* Au1 Ga1 Zn6 (P1̄): DFT (r2SCAN) plasma frequency 7.60 eV, rms Fermi velocity 12.0 ×10⁵ m/s, resistivity times mean free path 10.7 ×10⁻¹⁶ Ω m², lowest plasma frequency 7.34 eV, highest plasma frequency 8.00 eV, resistivity times mean free path along best axis 9.88 ×10⁻¹⁶ Ω m²
* Au1 Ir2 Zn4 (Cmmm): DFT (r2SCAN) plasma frequency 5.05 eV, rms Fermi velocity 7.73 ×10⁵ m/s, resistivity times mean free path 15.4 ×10⁻¹⁶ Ω m², lowest plasma frequency 3.24 eV, highest plasma frequency 6.30 eV, resistivity times mean free path along best axis 10.9 ×10⁻¹⁶ Ω m²
* Y4SnCBi (Cmcm): DFT (r2SCAN) plasma frequency 2.33 eV, rms Fermi velocity 3.09 ×10⁵ m/s, resistivity times mean free path 30.4 ×10⁻¹⁶ Ω m², lowest plasma frequency 2.30 eV, highest plasma frequency 2.37 eV, resistivity times mean free path along best axis 29.2 ×10⁻¹⁶ Ω m²
* Sr8SbAs5 (I-4): r²SCAN+rVV10 plasma frequency 1.68 eV, rms Fermi velocity 1.89 ×10⁵ m/s, resistivity times mean free path 37.9 ×10⁻¹⁶ Ω m², lowest plasma frequency 1.67 eV, highest plasma frequency 1.69 eV, resistivity times mean free path along best axis 37.5 ×10⁻¹⁶ Ω m²
* Ca2Pd4AgSn3 (P-4m2): DFT (r2SCAN) plasma frequency 5.03 eV, rms Fermi velocity 6.93 ×10⁵ m/s, resistivity times mean free path 13.8 ×10⁻¹⁶ Ω m², lowest plasma frequency 4.02 eV, highest plasma frequency 5.46 eV, resistivity times mean free path along best axis 11.3 ×10⁻¹⁶ Ω m²
* C2 Mn4 P1 Zn1 (P6̄m2): DFT (r2SCAN) plasma frequency 2.42 eV, rms Fermi velocity 3.62 ×10⁵ m/s, resistivity times mean free path 31.3 ×10⁻¹⁶ Ω m², lowest plasma frequency 1.82 eV, highest plasma frequency 2.67 eV, resistivity times mean free path along best axis 25.8 ×10⁻¹⁶ Ω m²
* YbPd2SiP (I4mm): DFT (r2SCAN) plasma frequency 4.07 eV, rms Fermi velocity 4.15 ×10⁵ m/s, resistivity times mean free path 12.8 ×10⁻¹⁶ Ω m², lowest plasma frequency 3.68 eV, highest plasma frequency 4.76 eV, resistivity times mean free path along best axis 9.47 ×10⁻¹⁶ Ω m²
* Ca1 Cu1 Mg4 (Pmma): DFT (r2SCAN) plasma frequency 4.83 eV, rms Fermi velocity 7.01 ×10⁵ m/s, resistivity times mean free path 15.8 ×10⁻¹⁶ Ω m², lowest plasma frequency 3.66 eV, highest plasma frequency 5.49 eV, resistivity times mean free path along best axis 12.6 ×10⁻¹⁶ Ω m²